Task: estimate the v2-sregTM result for a (1 1 0)-oriented surface of Mg₂Rh in I4/mmm (11.2 Å thick).
Answer: electron work function 4.14 eV

Task: estimate the HSE03 result for a (0 0 1)-oriented surface of AuAl₈ in I4/mmm (6.0 Å thick).
Answer: electron work function 4.59 eV